Compound & Space group & Case & Theory & Result \\
\hline
CoW & No. 51 & (001) biaxial strain, ε = -0.75% & r²SCAN & density of states within about 0.2 eV of the Fermi level 0.815 states/eV per atom; mean Fermi velocity 4.013 10⁵ m/s; energy relative to the unstrained cell 2.632 meV/atom; mean in-plane stress, positive in tension -4.459 GPa \\
Al$_{2}$NP & No. 115 & - & PBEsol & bulk modulus 127 GPa \\